First-principles data

- antifluorite Rb2Se (Fm-3m): r²SCAN+rVV10 K0 16 GPa
- Ir2MgO6 (P42/mnm): DFT (r2SCAN) K0 227 GPa
- Sr4Cr3O9 (P3): DFT (r2SCAN) K0 119 GPa
- TiTe (P63/mmc): DFT (r2SCAN) K0 59 GPa